Simulation summary

crystal  space group  system  experiment  functional  remark  result
PbMgS2  R3m  1.5 GPa  -  LDA  -  harmonic mean of the directional hole effective masses 0.669 m₀
Sr2SnZrO6  P4/mmm  -  -  r2SCAN  doubtful  harmonic mean of the directional hole effective masses 1.386 m₀
Li4SrN2  I41/amd  -1.5% biaxial strain in the (001) plane, other dimensions held  -  PBEsol  -  harmonic mean of the directional hole effective masses 4.180 m₀; E_strain 3.332 meV atom⁻¹; direction-averaged in-plane stress σip (positive for tension) -2.296 GPa
21R-silicon carbide  R3m  +2% biaxial (0001) strain at constant perpendicular cell length  unstrained SiC (4H, P63mc): hole mass = 1 m_e (300 K)  GFN1-xTB (tight binding)  -  harmonic mean of the directional hole effective masses 0.735 m₀; E_strain 14.12 meV atom⁻¹; direction-averaged in-plane stress σip (positive for tension) 9.606 GPa
AlPb2NbO6  Pmm2  fixed ScPb2NbO6 cell  -  mBJ  doubtful  harmonic mean of the directional hole effective masses 0.833 m₀
ScCdInO4  R3m  -3% biaxial (11-20) strain at constant perpendicular cell length  -  PBEsol  doubtful  harmonic mean of the directional hole effective masses 1.540 m₀
GeSn2N4  P21/m  +3% uniaxial strain along [001]  -  r2SCAN  doubtful  harmonic mean of the directional hole effective masses 4.189 m₀
Ga2SeS  P-6m2  -  -  LDA  -  harmonic mean of the directional hole effective masses 0.257 m₀
LuGaO3  C2/m  -  -  PBE  -  harmonic mean of the directional hole effective masses 2.422 m₀
Ba3HfZr2O9  P4/mmm  -  -  LDA  doubtful  harmonic mean of the directional hole effective masses 1.179 m₀
La2ScGaO6  Fm-3m  -  -  PBE  doubtful  harmonic mean of the directional hole effective masses 0.954 m₀
GaScBN3  P3m1  on the lattice of GaAlBN3  -  LDA  doubtful  harmonic mean of the directional hole effective masses 1.082 m₀